DFT results

The (0001) facet of Cu2CsSi (P63/mmc) was studied in r2SCAN+rVV10, where its work function Φ equals 1.61 eV.
Within GGA-PBE, the (111) facet of C15 Mo2Zr is found to have a work function Φ of 3.17 eV.
The (211) facet of Al12Re (Im-3) was studied in r²SCAN, where its work function Φ equals 4.16 eV.
Within r²SCAN, the (001) surface of CaYGe3 (Immm) is found to have a work function Φ of 2.33 eV.